DFT results

RPBE on r²SCAN geometries predicts that one impact of a neutral 15 eV Ar atom on Si(100)-(2×1), with one F on each dimer atom (incident along the normal, aimed at a point 0.1 Å from the middle of the widest gap between the top atoms, on a line that passes 1.89 Å from Si 1.2 Å below the top and 0.15 Å from Si 2.5 Å below the top, slab at 0 K) (remark: not checked against measurements; one trajectory, not a mean) has a reaction energy for initial slab + free projectile → relaxed slab + outgoing species at rest of 5.14 eV.